DFT results

Calculations on the gas-phase reaction HfI4 + H2O → HfI3(OH) + HI with transition-state theory on ωB97M(2)//PBE0-D3(BJ) (remark: not checked against measurements; the barrier from the reactants' complex may be much higher) yield a log10 of the rate per molecule in s⁻¹ under 100 Pa of the co-reactant (200 °C) of 0.3, a log10 of the rate per molecule in s⁻¹ under 100 Pa of the co-reactant (300 °C) of 0.8 and a log10 of the rate per molecule in s⁻¹ under 100 Pa of the co-reactant (400 °C) of 1.3.